Q: What does HSE06 ΔSCF on r2SCAN+rVV10 geometries give for a surface Hf atom (bonded to 6 O, and to Cl of the adsorbate; 1.5 Å below the adsorbate-free surface's top heavy atom; one of 2 alike) beside intact adsorbed Si2Cl6 on hydroxylated monoclinic HfO₂(-111) surface (2.3 terminal OH/nm², 2.3 bridging OH/nm²) (θ = 0.76 nm⁻²) (remark: its lab check passed, but had no case like this; partly dissociated, with a bond stretched by over 18%; its calibration, in a metal, may not carry over; at best metastable, as a reacted form is lower; less sure for a transition metal in a compound)?
A: The Hf 4f7/2 BE (vs. E_vac of the adsorbate-free surface, one-point calibration to experiment) is 21.56 eV.